Calculations on the Cu interstitial in rubidium palladium hydride Rb$_{3}$PdH$_{5}$ in P4/mbm with r²SCAN with HSE06 band edges yield a unpaired electrons (charge +3) of 0.00, a unpaired electrons (charge +2) of 1, a unpaired electrons (charge +1) of 0.00, a unpaired electrons (charge 0) of 1 and a unpaired electrons (charge -1) of 0.00.

With DFT (r2SCAN), we obtain for the (110) surface of Rh2ZnGe in Fm-3m (ending in Rh2ZnGe over Rh2ZnGe) a surface energy of 1.21 J/m².